| formula | space group | system | functional | remark | calculated bandgap energy [eV] | observed |
|---|---|---|---|---|---|---|
| CaCr2O5 | P21/m | - | DFT (r2SCAN) | not the ground state; doubtful: this method may have relaxed the cell to another structure than the given one | 0.00 | - |
| ordered In0.5Ga0.5As | Cmmm | - | hybrid DFT (HSE06) | - | 0.00 | In0.5Ga0.5As (alloy, F-43m): band gap 0.81 eV |
| CsVS2O8 | C2/m | - | DFT (r2SCAN) | - | 0.53 | - |
| Ru4Co | Immm | - | DFT (LDA) | - | 0.00 | - |
| CsClF2 | R-3m | - | DD-r²SCANH | - | 8.92 | - |
| CoNi12Cu3 | P4/mmm | - | vdW-DF2 | - | 0.00 | - |
| AgAu5In4Sb4 | P-1 | +1.5% biaxial strain in (100), no Poisson relaxation | DFT (r2SCAN) | - | 0.00 | - |
| ordered Zn0.5Cd0.5S0.5Te0.25Se0.25 | P4/mmm | - | hybrid DFT (HSE06) | - | 0.00 | - |